First-principles data

ωB97X-D3(BJ) predicts that gaseous 4-FC6H4NH2 (name: 4-fluoroaniline) has a NH2 group charge (Hirshfeld) of 0.04 e, a minimum q_Hirshfeld over C atoms not bonded to H of 0.03 e, a most positive charge from Hirshfeld population analysis among carbon atoms carrying no hydrogen of 0.05 e, a lowest net charge of one CH group from Hirshfeld population analysis of -0.01 e, a max. signed Hirshfeld charge on one CH group of 0.00 e and a Hirshfeld charge q(F) of -0.10 e.
ωB97X-D3(BJ) gives gaseous 4-ClC6H4NH2⁺ (doublet, cation of: 4-chloroaniline) a NH2 group charge (Hirshfeld) of 0.33 e, a minimum q_Hirshfeld over C atoms not bonded to H of 0.07 e, a most positive charge from Hirshfeld population analysis among carbon atoms carrying no hydrogen of 0.12 e, a partial charge per CH group (Hirshfeld) of 0.09 e, a Hirshfeld charge q(Cl) of 0.12 e and an integrated spin density on the NH2 fragment (Hirshfeld partitioning) of 0.26.